Relaxed structures from a DFT study of Na on Zn's site at the Te core of the 30° Shockley partial in ZnTe (F-43m)

They can include metastable forms and reference structures, such as a clean host or a free molecule. Learned potentials proposed many of the starting structures, and made any amorphous part.

The defect in the dipole's cell (NaTe288Zn287, charge +1), relaxed in r2SCAN:
576
Lattice="23.1802 -21.2111 1.0321 21.8721 21.2111 -1.1864 0 0 17.2967" pbc="T T T"
Te 11.869 10.165 -0.555
Zn 14.389 11.002 -0.457
Zn 29.386 11.045 -0.522
Te 29.383 13.669 -0.48
Te 16.931 6.584 -0.402
Zn 19.416 7.47 -0.352
Zn 26.925 7.515 -0.407
Te 19.416 10.127 -0.381
Te 26.905 10.149 -0.426
Zn 21.908 11.012 -0.372
Te 14.419 13.674 -0.442
Zn 16.932 14.539 -0.362
Zn 24.419 14.554 -0.374
Zn 24.52 3.973 -0.263
Te 24.453 6.613 -0.346
Te 21.925 13.663 -0.347
Te 24.463 17.201 -0.295
Zn 19.513 18.093 -0.253
Te 14.676 2.936 -0.167
Te 22.055 3.077 -0.237
Zn 17.071 3.924 -0.237
Te 27.23 -0.457 -0.058
Zn 22.219 0.439 -0.077
Zn 29.661 0.501 -0.073
Zn 14.776 0.35 -0.019
Zn 19.894 -3.097 0.094
Zn 27.427 -3.109 0.146
Te 17.419 -3.992 0.151
Te 15.005 -7.52 0.347
Te 32.582 -3.906 0.277
Zn 12.449 -3.134 0.344
Zn 32.565 -6.6 0.372
Zn 10.01 -6.69 0.59
Te 9.995 -4.078 0.662
Te 40.174 -4.012 0.749
Zn 35.124 -3.139 0.651
Zn 5.086 -3.111 0.84
Te 42.841 -0.459 0.922
Te 35.365 -0.449 0.949
Te 5.191 -0.461 1.004
Zn 40.375 0.452 0.967
Zn 2.737 0.465 1.054
Te 40.554 3.096 1.18
Zn 5.465 3.986 1.311
Zn 35.691 4.094 1.331
Te 35.678 6.703 1.404
Zn 33.168 0.728 1.543
Te 10.712 3.013 1.53
Zn 8.115 7.468 1.453
Te 33.183 3.286 1.599
Te 13.156 6.577 1.648
Zn 30.653 7.571 1.614
Te 30.65 10.189 1.625
Zn 15.658 7.452 1.742
Te 15.652 10.121 1.716
Zn 25.654 11.031 1.745
Zn 28.152 14.562 1.699
Zn 13.239 3.902 1.767
Zn 28.227 4.013 1.825
Te 20.706 6.605 1.821
Te 28.192 6.642 1.75
Zn 23.187 7.494 1.813
Te 23.167 10.139 1.788
Zn 18.152 10.999 1.775
Te 18.179 13.659 1.799
Te 25.661 13.672 1.776
Zn 20.682 14.545 1.82
Te 18.358 3.064 1.938
Te 25.785 3.082 1.91
Zn 20.821 3.959 1.935
Te 20.741 17.198 1.899
Zn 23.245 18.104 1.883
Zn 11.154 0.397 2.035
Te 23.491 -0.457 2.101
Te 30.963 -0.44 2.115
Zn 18.492 0.425 2.08
Zn 25.956 0.444 2.085
Te 16.038 -0.526 2.154
Te 26.124 -18.103 2.296
Zn 21.186 -17.21 2.313
Te 21.165 -3.98 2.267
Te 28.731 -3.97 2.335
Zn 16.182 -3.147 2.336
Zn 23.651 -3.1 2.258
Te 21.254 -14.567 2.388
Te 28.754 -14.572 2.401
Zn 23.761 -13.681 2.37
Te 23.777 -11.03 2.39
Zn 26.284 -10.158 2.409
Zn 18.784 -10.143 2.426
Te 18.748 -7.506 2.402
Te 26.27 -7.5 2.374
Zn 21.238 -6.623 2.355
Zn 28.776 -6.639 2.429
Zn 31.238 -3.117 2.388
Zn 16.308 -13.648 2.475
Te 31.302 -11.065 2.497
Te 16.288 -11.021 2.51
Zn 13.754 -6.667 2.527
Te 13.713 -4.044 2.476
Zn 33.803 -10.165 2.615
Te 33.82 -7.486 2.563
Zn 11.281 -10.175 2.678
Te 11.271 -7.557 2.722
Zn 36.345 -6.667 2.746
Te 36.398 -3.992 2.817
Zn 8.798 -3.117 2.853
Zn 38.935 -3.129 2.914
Te 6.308 -4.013 2.971
Te 8.855 -0.483 3.04
Te 39.099 -0.465 3.11
Zn 36.668 0.503 3.134
Zn 44.097 0.452 3.101
Te 1.516 -0.453 3.216
Zn 6.436 0.504 3.153
Te 6.78 3.12 3.445
Zn 39.352 4.015 3.354
Te 36.849 3.124 3.466
Zn 9.372 3.958 3.595
Zn 34.43 7.566 3.59
Te 9.356 6.612 3.651
Zn 31.889 4.122 3.781
Te 31.926 6.725 3.759
Zn 11.888 7.448 3.787
Te 11.882 10.131 3.754
Zn 29.39 11.053 3.802
Te 29.391 13.68 3.844
Te 16.936 6.598 3.933
Zn 26.928 7.518 3.917
Te 19.413 10.129 3.943
Te 26.909 10.153 3.898
Zn 14.392 10.992 3.869
Te 14.418 13.663 3.881
Zn 24.422 14.56 3.948
Te 14.528 3.058 3.993
Te 29.492 3.12 3.992
Zn 17.019 3.949 4.04
Te 24.455 6.614 3.978
Zn 19.431 7.475 3.974
Zn 21.908 11.015 3.951
Te 21.926 13.666 3.977
Zn 16.93 14.53 3.961
Te 24.474 17.208 4.027
Te 22.076 3.072 4.108
Zn 24.538 3.975 4.071
Zn 19.507 18.087 4.069
Te 12.377 -0.505 4.331
Te 19.756 -0.465 4.265
Te 27.233 -0.456 4.267
Zn 14.814 0.446 4.283
Zn 22.227 0.431 4.251
Zn 29.664 0.503 4.251
Te 24.934 -3.977 4.436
Zn 19.907 -3.103 4.426
Te 22.399 -18.111 4.47
Zn 24.909 -17.21 4.467
Te 24.999 -14.562 4.531
Zn 22.524 -10.149 4.55
Te 22.5 -7.502 4.52
Zn 24.997 -6.629 4.524
Te 17.435 -4.011 4.5
Zn 27.427 -3.107 4.469
Te 17.521 -14.56 4.623
Zn 20.022 -13.673 4.556
Zn 27.52 -13.691 4.565
Te 20.026 -11.032 4.582
Te 27.538 -11.032 4.58
Te 30.058 -7.501 4.607
Zn 17.497 -6.645 4.575
Te 32.58 -3.906 4.602
Zn 12.458 -3.125 4.626
Zn 15.038 -10.154 4.688
Zn 30.058 -10.181 4.653
Te 15.009 -7.526 4.684
Zn 32.561 -6.601 4.699
Te 12.542 -11.027 4.823
Zn 10.021 -6.684 4.9
Te 10.014 -4.064 4.964
Zn 35.123 -3.14 4.975
Te 40.17 -4.019 5.072
Zn 5.1 -3.097 5.152
Te 42.827 -0.465 5.24
Te 35.367 -0.451 5.275
Te 5.258 -0.447 5.329
Zn 10.095 0.395 5.317
Zn 40.365 0.451 5.288
Zn 2.782 0.462 5.39
Te 40.544 3.095 5.502
Zn 5.534 3.978 5.616
Zn 35.693 4.093 5.657
Te 35.68 6.701 5.73
Te 10.581 3.006 5.778
Zn 8.122 7.456 5.829
Zn 33.171 0.728 5.87
Te 33.184 3.286 5.925
Zn 30.655 7.575 5.937
Te 30.653 10.194 5.948
Te 13.124 6.539 5.987
Te 15.641 10.103 6.044
Zn 28.147 14.557 6.024
Zn 13.147 3.85 6.067
Te 20.702 6.603 6.147
Te 28.195 6.644 6.074
Zn 15.633 7.431 6.081
Zn 23.187 7.49 6.138
Te 23.163 10.135 6.111
Zn 18.144 10.987 6.103
Zn 25.65 11.027 6.068
Te 18.174 13.649 6.123
Te 25.656 13.668 6.099
Zn 20.677 14.539 6.144
Te 18.3 3.069 6.225
Te 25.797 3.08 6.239
Zn 20.78 3.958 6.242
Zn 28.237 4.015 6.152
Te 20.736 17.193 6.22
Zn 23.24 18.099 6.201
Te 23.496 -0.46 6.43
Te 30.965 -0.437 6.44
Zn 18.499 0.432 6.413
Zn 25.961 0.442 6.411
Te 16.034 -0.478 6.457
Te 26.171 -18.103 6.609
Zn 21.172 -17.207 6.633
Te 21.174 -3.985 6.596
Zn 16.159 -3.118 6.645
Zn 23.658 -3.104 6.586
Te 21.249 -14.565 6.71
Te 28.764 -14.578 6.732
Zn 23.754 -13.674 6.69
Te 23.773 -11.026 6.713
Zn 26.278 -10.151 6.73
Te 18.755 -7.515 6.734
Te 26.267 -7.495 6.697
Zn 21.244 -6.628 6.682
Zn 28.772 -6.634 6.747
Te 28.73 -3.967 6.657
Zn 31.237 -3.112 6.71
Zn 16.31 -13.651 6.802
Te 31.305 -11.074 6.833
Te 16.291 -11.024 6.838
Zn 18.788 -10.15 6.754
Zn 13.751 -6.639 6.848
Te 13.692 -4.012 6.801
Zn 33.81 -10.187 6.93
Te 33.822 -7.502 6.88
Zn 11.281 -10.161 7.002
Te 11.268 -7.54 7.046
Zn 36.344 -6.672 7.068
Te 36.397 -3.997 7.14
Zn 8.793 -3.149 7.142
Zn 38.935 -3.132 7.238
Te 6.299 -4.019 7.292
Te 8.96 -0.562 7.424
Te 39.102 -0.467 7.437
Zn 44.082 0.453 7.41
Te 1.497 -0.456 7.516
Zn 6.516 0.44 7.532
Zn 36.671 0.503 7.46
Zn 39.354 4.014 7.682
Te 6.775 3.073 7.786
Te 36.851 3.124 7.793
Zn 34.43 7.569 7.913
Zn 9.37 3.814 7.982
Te 9.367 6.522 8
Zn 31.89 4.124 8.108
Te 31.926 6.727 8.083
Zn 11.875 7.44 8.136
Te 11.876 10.124 8.077
Zn 29.386 11.045 8.125
Zn 26.926 7.515 8.24
Te 26.904 10.149 8.222
Zn 14.387 10.989 8.197
Te 14.416 13.661 8.204
Te 29.381 13.669 8.168
Te 14.471 3.035 8.261
Te 29.494 3.121 8.321
Te 16.922 6.583 8.261
Te 24.453 6.612 8.302
Zn 19.419 7.464 8.3
Te 19.408 10.12 8.269
Zn 21.903 11.008 8.275
Te 21.921 13.659 8.3
Zn 16.93 14.53 8.285
Zn 24.416 14.553 8.272
Te 24.46 17.2 8.348
Te 22.064 3.072 8.409
Zn 16.974 3.925 8.351
Zn 24.527 3.973 8.386
Zn 19.511 18.09 8.393
Te 12.244 -0.571 8.631
Te 19.756 -0.463 8.589
Te 27.235 -0.458 8.595
Zn 14.698 0.404 8.558
Zn 22.225 0.433 8.575
Zn 29.666 0.502 8.578
Zn 19.903 -3.102 8.746
Te 22.395 -18.11 8.779
Zn 24.903 -17.206 8.756
Te 24.992 -14.559 8.845
Te 22.503 -7.503 8.85
Te 17.428 -3.999 8.805
Te 24.937 -3.979 8.765
Zn 27.43 -3.109 8.797
Te 17.523 -14.562 8.95
Zn 20.025 -13.676 8.884
Zn 27.507 -13.678 8.878
Te 20.029 -11.034 8.912
Te 27.534 -11.021 8.897
Zn 22.527 -10.151 8.879
Te 30.055 -7.484 8.926
Zn 17.493 -6.635 8.893
Zn 25 -6.631 8.853
Te 32.581 -3.902 8.921
Zn 30.049 -10.156 8.968
Zn 15.037 -10.146 9.009
Te 15.005 -7.517 9.003
Zn 32.562 -6.595 9.011
Zn 12.443 -3.141 9.003
Te 12.541 -11.023 9.144
Zn 10.006 -6.687 9.231
Te 9.985 -4.073 9.3
Zn 35.124 -3.138 9.297
Te 40.172 -4.019 9.396
Zn 5.084 -3.11 9.478
Te 5.187 -0.458 9.629
Te 42.84 -0.462 9.568
Te 35.366 -0.449 9.598
Zn 40.375 0.451 9.614
Zn 2.73 0.466 9.687
Te 40.554 3.095 9.827
Zn 5.454 3.995 9.898
Zn 35.693 4.095 9.982
Te 35.679 6.704 10.054
Zn 8.104 7.49 10.116
Zn 33.17 0.729 10.194
Te 10.685 3.018 10.218
Te 33.185 3.287 10.251
Te 13.148 6.588 10.319
Zn 30.653 7.573 10.262
Te 30.65 10.191 10.272
Zn 28.143 14.553 10.347
Zn 13.213 3.91 10.415
Te 28.192 6.642 10.398
Zn 15.651 7.457 10.416
Te 15.65 10.124 10.37
Te 23.163 10.134 10.435
Zn 18.152 10.999 10.429
Zn 25.649 11.025 10.392
Te 18.179 13.659 10.447
Te 25.653 13.666 10.423
Te 18.306 3.069 10.519
Zn 20.78 3.953 10.548
Zn 28.227 4.013 10.476
Te 20.7 6.601 10.47
Zn 23.183 7.489 10.461
Zn 20.682 14.545 10.469
Te 20.741 17.199 10.545
Zn 23.246 18.105 10.528
Te 25.785 3.081 10.56
Te 15.983 -0.491 10.742
Zn 18.452 0.433 10.714
Zn 25.957 0.444 10.735
Te 23.492 -0.458 10.754
Te 30.966 -0.439 10.766
Zn 11.155 0.407 10.755
Te 26.118 -18.102 10.913
Te 21.168 -3.98 10.92
Zn 23.653 -3.101 10.909
Zn 21.186 -17.211 10.958
Te 21.254 -14.568 11.036
Te 28.749 -14.565 11.036
Zn 23.761 -13.681 11.018
Te 23.778 -11.031 11.04
Te 26.271 -7.5 11.025
Zn 21.241 -6.624 11.006
Te 28.733 -3.97 10.985
Zn 16.162 -3.114 10.957
Zn 31.24 -3.117 11.036
Zn 16.309 -13.648 11.125
Te 31.298 -11.048 11.137
Zn 26.285 -10.157 11.061
Zn 18.785 -10.144 11.078
Te 18.751 -7.507 11.054
Zn 28.777 -6.638 11.078
Te 13.702 -4.031 11.135
Te 16.289 -11.021 11.16
Zn 33.803 -10.157 11.239
Te 33.82 -7.479 11.196
Zn 13.749 -6.656 11.179
Zn 11.28 -10.169 11.325
Te 11.267 -7.55 11.367
Zn 36.347 -6.664 11.39
Te 36.399 -3.99 11.462
Zn 8.777 -3.144 11.497
Te 6.288 -4.024 11.616
Zn 38.937 -3.128 11.561
Te 8.81 -0.515 11.621
Zn 44.099 0.451 11.745
Te 39.102 -0.464 11.758
Zn 6.405 0.503 11.794
Zn 36.67 0.504 11.782
Te 1.52 -0.452 11.857
Zn 39.357 4.015 12.003
Te 6.679 3.123 12.05
Te 36.853 3.124 12.116
Zn 9.229 3.982 12.208
Zn 34.428 7.57 12.238
Te 9.353 6.634 12.289
Zn 31.887 4.123 12.431
Te 31.925 6.726 12.408
Te 11.871 10.188 12.383
Zn 29.387 11.052 12.449
Te 14.549 3.073 12.545
Zn 11.888 7.518 12.457
Te 26.906 10.151 12.546
Zn 14.393 11.01 12.522
Te 14.421 13.68 12.528
Te 29.388 13.678 12.491
Te 29.491 3.12 12.643
Zn 16.991 3.942 12.646
Te 16.938 6.605 12.589
Te 24.451 6.612 12.626
Zn 19.424 7.479 12.624
Zn 26.924 7.516 12.564
Te 19.418 10.134 12.593
Zn 21.91 11.017 12.599
Te 21.927 13.668 12.625
Zn 16.934 14.54 12.609
Zn 24.421 14.56 12.597
Te 22.048 3.075 12.733
Zn 24.515 3.972 12.71
Te 24.469 17.208 12.676
Zn 19.512 18.092 12.717
Te 19.731 -0.454 12.898
Te 27.233 -0.456 12.918
Zn 22.205 0.436 12.89
Zn 14.78 0.499 12.887
Zn 29.665 0.502 12.902
Te 22.403 -18.111 13.112
Zn 24.915 -17.211 13.101
Te 17.419 -3.993 13.127
Te 24.934 -3.978 13.088
Zn 19.893 -3.092 13.067
Zn 27.428 -3.107 13.12
Te 12.326 -0.461 13.053
Te 25.001 -14.564 13.176
Zn 20.024 -13.674 13.206
Zn 27.522 -13.696 13.212
Te 20.028 -11.032 13.233
Te 27.543 -11.035 13.228
Zn 22.527 -10.15 13.201
Te 22.502 -7.503 13.172
Zn 17.49 -6.628 13.216
Zn 24.999 -6.63 13.176
Te 32.583 -3.907 13.249
Te 17.523 -14.561 13.272
Zn 15.037 -10.151 13.335
Zn 30.062 -10.178 13.305
Te 15.007 -7.524 13.33
Te 30.06 -7.498 13.256
Zn 32.565 -6.602 13.343
Zn 12.442 -3.08 13.278
Te 12.54 -11.023 13.47
Zn 10.018 -6.68 13.548
Te 10.005 -4.062 13.613
Zn 35.125 -3.139 13.623
Te 40.174 -4.011 13.72
Zn 5.095 -3.1 13.802
Te 42.834 -0.461 13.889
Te 35.368 -0.449 13.922
Zn 9.898 0.342 13.925
Zn 40.37 0.453 13.936
Te 5.25 -0.452 13.979
Zn 2.777 0.46 14.038
Te 40.552 3.096 14.151
Te 10.238 2.903 14.335
Zn 5.505 3.974 14.268
Zn 35.693 4.093 14.305
Te 35.68 6.702 14.377
Zn 33.171 0.728 14.518
Zn 8.125 7.454 14.475
Te 33.184 3.286 14.574
Te 13.133 6.689 14.605
Zn 30.652 7.575 14.585
Te 30.65 10.193 14.596
Te 28.192 6.643 14.722
Zn 15.619 7.485 14.719
Te 15.666 10.152 14.692
Zn 25.649 11.023 14.716
Te 25.651 13.663 14.747
Zn 28.141 14.546 14.673
Zn 28.225 4.013 14.797
Te 20.702 6.604 14.794
Zn 23.183 7.489 14.786
Te 23.163 10.134 14.759
Zn 18.162 11.016 14.751
Te 18.186 13.673 14.772
Zn 20.688 14.551 14.794
Te 18.293 3.079 14.859
Te 25.782 3.081 14.881
Na 12.959 3.745 14.923
Zn 20.767 3.955 14.88
Te 20.742 17.203 14.87
Zn 23.245 18.104 14.853
Te 16.013 -0.469 15.079
Te 23.483 -0.455 15.07
Te 30.966 -0.44 15.09
Zn 18.474 0.445 15.052
Zn 25.95 0.443 15.056
Te 21.164 -3.978 15.238
Zn 23.649 -3.099 15.231
Te 26.148 -18.106 15.258
Zn 21.183 -17.209 15.283
Zn 23.759 -13.679 15.34
Te 26.271 -7.499 15.347
Zn 21.239 -6.622 15.328
Te 28.732 -3.968 15.307
Zn 16.15 -3.099 15.279
Te 21.253 -14.566 15.359
Te 28.764 -14.582 15.381
Zn 16.311 -13.651 15.449
Te 23.777 -11.029 15.363
Zn 26.284 -10.157 15.381
Zn 18.786 -10.143 15.4
Te 18.75 -7.506 15.375
Zn 28.776 -6.637 15.398
Te 13.687 -4.012 15.437
Zn 31.24 -3.117 15.36
Te 31.308 -11.072 15.484
Te 16.291 -11.024 15.484
Te 33.822 -7.488 15.53
Zn 13.747 -6.636 15.492
Zn 11.278 -10.159 15.649
Zn 33.81 -10.172 15.581
Te 11.265 -7.538 15.695
Zn 36.346 -6.664 15.717
Te 36.4 -3.99 15.789
Zn 8.776 -3.184 15.805
Te 6.282 -4.034 15.945
Zn 38.937 -3.127 15.887
Te 8.924 -0.612 16.103
Te 39.104 -0.463 16.085
Zn 36.672 0.503 16.108
Zn 44.088 0.454 16.063
Te 1.504 -0.452 16.173
Zn 6.507 0.424 16.19
Zn 39.357 4.014 16.329
Te 36.852 3.124 16.44
Te 6.692 3.062 16.466
Zn 9.27 3.797 16.581
Te 9.379 6.512 16.638
Zn 34.428 7.569 16.56
Te 31.925 6.726 16.731
Zn 11.889 7.487 16.736
Zn 31.885 4.123 16.753
Te 29.489 3.12 16.965
Te 12.285 -0.572 17.237
Te 19.749 -0.457 17.226
Te 22.401 -18.11 17.435
Zn 24.913 -17.21 17.423
Te 24.933 -3.978 17.409
Te 24.996 -14.562 17.499
Zn 20.025 -13.674 17.531
Zn 27.514 -13.689 17.532
Te 27.54 -11.029 17.55
Zn 22.527 -10.15 17.525
Te 22.501 -7.502 17.494
Zn 17.49 -6.627 17.538
Zn 24.998 -6.631 17.498
Te 17.524 -14.561 17.597
Te 20.028 -11.032 17.556
Zn 30.056 -10.163 17.621
Te 30.057 -7.49 17.578
Zn 15.036 -10.148 17.655
Te 12.54 -11.024 17.79
